First-principles data

The reaction H(g) + Cl* → HCl(g) (abstraction by a radical) at a surface C atom on otherwise H-passivated diamond(001)-2×1 (H adsorbed on a neighbouring C atom, 1.01 nm² slab cell) was studied in transition-state theory on RPBE//r2SCAN+rVV10 (remark: r2SCAN+rVV10 missed its lab check on barriers), where its decadic logarithm of the rate per available site in 1/s, from the gas phase over the barrier, at 1 Torr and 700 °C equals 5.1, its decadic logarithm of the rate per available site in 1/s, from the gas phase over the barrier, at 1 Torr and 900 °C equals 5.3 and its decadic logarithm of the rate per available site in 1/s, from the gas phase over the barrier, at 1 Torr and 1100 °C equals 5.4.